Simulation summary

| compound | system | functional | remark | mean reaction energy between zero coverage and this coverage [eV] | coverage-averaged reaction energy, 6.0 nm⁻² → this coverage [eV] |
|---|---|---|---|---|---|
| initially clean Ag(100) after adsorption of 9.0 O atoms per nm² | reaction 1/2 O2(g) → O(surface), 1.33 nm² surface cell | rev-vdW-DF2//r2SCAN+rVV10 | r2SCAN+rVV10 missed its lab check; a rebuilt layer, which a real surface needn't reach | -0.59 | -0.46 |